{"formula": "W3Nb", "sg": "Pmm2", "xc": "GAM", "cell volume per atom [Å³ per atom]": 16.7}
{"formula": "Al4NP2Sb", "sg": "P-4m2, tetragonal", "xc": "PBEsol", "cell volume per atom [Å³ per atom]": 18.9}
{"formula": "Ga5AlP4Sb2", "sg": "Pmm2, orthorhombic", "case": "+1.5% (001) biaxial strain, out-of-plane dimension fixed", "xc": "MACE-MPA-0 (machine-learned potential)", "lowest q = 0 optical phonon frequency ν_opt (minus sign if imaginary) [cm⁻¹]": 52.89}
{"formula": "In5As4Sb", "sg": "R3m", "case": "at 2 GPa", "xc": "r²SCAN0", "cell volume per atom [Å³ per atom]": 28.2}
{"formula": "TaN", "sg": "Pm-3m, cubic", "case": "in the unit cell of WN", "xc": "SCAN", "average DOS within approximately ±0.2 eV of the Fermi level [states/eV per atom]": 0.641}
{"formula": "Cd5STe4", "sg": "I-4", "case": "+1.12% shear strain between [001] and [110]", "xc": "PBEsol", "theoretical Eg (direct) [eV]": 0.636}
{"formula": "RbPbIrH6", "sg": "F-43m, cubic", "xc": "SevenNet-0 (machine-learned potential)", "cell volume per atom [Å³ per atom]": 13.3}
{"formula": "Sc2SbTe", "sg": "R3m, rhombohedral", "xc": "r2SCAN", "phonon-limited basal-plane resistivity at 300 K [μΩ·cm]": 43.81, "phonon-limited resistivity along the c axis at 300 K [μΩ·cm]": 139.5, "electron-phonon coupling strength λ": 0.352, "electronic MFP λe (T = 300 K) [nm]": 4.017}
{"formula": "Cd4MgSe5", "sg": "I-4m2", "xc": "PBEsol", "remark": "doubtful", "static relative permittivity": 10.3}
{"formula": "CaF2", "sg": "Fm-3m, cubic", "case": "initially fluorite-type", "experiment": "a = 5.463 Å (fluorite), density = 3.18 g/cm³ (CaF2 type)", "xc": "r2SCAN", "a [angstrom]": 5.451, "crystallographic density Dx [g/cm^3]": 3.201, "average nearest-neighbor distance ⟨dNN⟩ [angstrom]": 2.360, "minimum pair distance r_min around Ca sites [angstrom]": 2.360}
{"formula": "KY2F7", "sg": "Cmmm, orthorhombic", "xc": "SevenNet-0 (machine-learned potential)", "cell volume per atom [Å³ per atom]": 17.7}
{"formula": "Y2C electride", "sg": "R-3m, rhombohedral", "case": "+1.5% shear, axes [11-20] and [1-100]", "xc": "PBEsol", "lowest q = 0 optical phonon frequency ν_opt (minus sign if imaginary) [cm⁻¹]": 134.7}
{"formula": "In3GaAl2Sb6", "sg": "P-4m2, tetragonal", "xc": "PET-OMAD-S+D3(BJ) (machine-learned potential)", "G_Hill [GPa]": 23.42, "Young's modulus (Voigt–Reuss–Hill average) [GPa]": 60.83, "C11 [GPa]": 89.00, "C12 [GPa]": 22.44, "C13 [GPa]": 40.17, "C33 [GPa]": 69.92}
{"formula": "ZrMoSe3Te", "sg": "P3m1, trigonal", "case": "biaxial ε∥ = -1%, (0001) plane", "xc": "rVV10", "average DOS within approximately ±0.2 eV of the Fermi level [states/eV per atom]": 0.500, "strain-induced change in total energy [meV per atom]": 2.035, "half-trace of the in-plane stress tensor (compression negative) [GPa]": -1.092}
{"formula": "NaAg3ZrSe4", "sg": "P-43m", "xc": "MS1", "cell volume per atom [Å³ per atom]": 27.8}
{"formula": "Zn3Se2S", "sg": "Cmc21, orthorhombic", "xc": "LDA", "remark": "doubtful: it includes the strain energy of another functional's geometry", "E_f [eV/atom]": -0.73}
{"formula": "CaNi2InZn2", "sg": "P-3m1, trigonal", "xc": "r2SCAN", "crystallographic density Dx [g/cm^3]": 6.397, "average nearest-neighbor distance ⟨dNN⟩ [angstrom]": 2.603, "a [angstrom]": 4.214, "unit-cell parameter c [angstrom]": 6.804, "average nearest-neighbor distance at the 12-coordinate In site [angstrom]": 2.756}
{"formula": "Pd4Se", "sg": "P-421c, tetragonal", "experiment": "band gap = 0 eV (a metal, no gap)", "xc": "PBEsol+DMFT", "theoretical band-gap energy [eV]": 0.00}
{"formula": "TaInS2", "sg": "P-6m2, hexagonal", "case": "+1.2% uniaxial strain parallel to [0001]", "xc": "r2SCAN", "cell volume per atom [Å³ per atom]": 21.2}
{"formula": "RaInO6I", "sg": "P312, trigonal", "case": "in the unit cell of RaAlO6I", "xc": "HSEsol", "theoretical Eg (direct) [eV]": 4.576}
{"formula": "Ni4InGe3", "sg": "Im-3m, cubic", "xc": "mBEEF", "cell volume per atom [Å³ per atom]": 13.1}
{"formula": "Cu2OSe", "sg": "I-42d, tetragonal", "xc": "PET-OMat-S (machine-learned potential)", "C11 [GPa]": 92.02, "C12 [GPa]": 91.96, "C13 [GPa]": 97.14, "C33 [GPa]": 118.1, "C44 [GPa]": -23.17}
{"formula": "hexagonal BaBr2", "case": "-1.5% uniaxial strain parallel to [1-100]", "xc": "TM", "theoretical Eg (direct) [eV]": 3.841}
{"formula": "BiTeF", "sg": "P63mc, hexagonal", "case": "biaxial ε∥ = +1%, (0001) plane", "xc": "r2SCAN", "a [angstrom]": 4.215, "unit-cell parameter c [angstrom]": 10.96, "crystallographic density Dx [g/cm^3]": 7.005, "average nearest-neighbor distance ⟨dNN⟩ [angstrom]": 2.710, "shortest center-to-vertex distance in the Bi coordination polyhedron [angstrom]": 2.560, "longest Bi bond length in the first coordination shell [angstrom]": 2.560}